Computed values

Crystal; System; Method; Remark; Result
fluorinated monoclinic HfO2(-111), with 18.3 F per nm²; "ligand transfer F* + BCl3 → Cl* + BFCl2, which hands Cl to a top Hf atom (originally bonded to 5 F and 3 O; already with 1 Cl in place of as many F), 1.31 nm² cell"; rev-vdW-DF2//r2SCAN+rVV10; "r2SCAN+rVV10 missed its lab check on barriers; a lower path may exist; a surface atom is also pulled from its site; the starting surface has a lower form; the surface is metastable, as it has a lower form"; "intrinsic barrier from the adsorbed state 0.83 eV; transition state energy with respect to the separated reactants 0.51 eV; reverse activation energy from the adsorbed products 0.85 eV; effective barrier including desorption, defined as the largest rise from any state to a later state 0.83 eV"
adsorbed TiI on the silicon-terminated (210) surface of TiSi (indexed with b < c < a); -; rev-vdW-DF2; -; "minimum adsorbate–surface Ti–Si distance 2.46 Å; minimum Ti-Ti bond length between adsorbate and surface 2.74 Å; minimum adsorbate–surface I–Ti distance 2.94 Å; d(Ti–I) in the adsorbate 2.72 Å"
bare Ru(0001) versus β-Si3N4(0001) with 6.0 OH and 6.0 NH per nm²; initial uptake of (ethylcyclopentadienyl)(pyrrolyl)ruthenium with no inhibitor, precursor at 10 Pa; transition-state theory on r2SCAN+rVV10 (no better than guessing on published processes); "this method missed its lab check on sticking probabilities; first steps on ideal surfaces, not a film's selectivity; the slab has a lower form; this approach missed its lab check on selectivity; uptake on Ru(0001) may be too high"; "decimal log of the ratio of uptake rates on Ru(0001) and on OH-terminated Si₃N₄ at 150 °C 11.8; decimal log of the ratio of uptake rates on Ru(0001) and on OH-terminated Si₃N₄ at 250 °C 9.6; decimal log of the ratio of uptake rates on Ru(0001) and on OH-terminated Si₃N₄ at 350 °C 8.1"
Co at the Σ5 (210)[001] symmetric tilt grain boundary in fcc Rh; substituting for Rh, 1.24 solute atoms per nm²; DFT-LDA; -; magnetic moment at the Co solute site 1.52 μ_B